Within r2SCAN+rVV10, the (211) surface of antipolar orthorhombic (Pbca) Hf0.5Zr0.5O2 (long axis a, with water at a chemical potential of -1.5 eV from a free molecule's energy at 0 K, lowest termination found) (remark: this method missed its lab check) is found to have a surface energy of 1.55 J/m². the (101) surface of anatase (I41/amd) TiO2 (with water at a chemical potential of -1.0 eV from a free molecule's energy at 0 K, lowest termination found) was studied in r2SCAN+rVV10 (remark: this method missed its lab check), where its surface energy equals 0.83 J/m². Within r2SCAN+rVV10, the (010) surface of non-polar orthorhombic (Pbcn) ZrO2 (bare, lowest termination found) (remark: not checked against measurements; the Pbcn crystal isn't quite a minimum) is found to have a surface energy of 2.83 J/m². Within r2SCAN+rVV10, the (001) surface of θ (C2/m) Al2O3 (bare, lowest termination found) (remark: not checked against measurements) is found to have a surface energy of 2.31 J/m².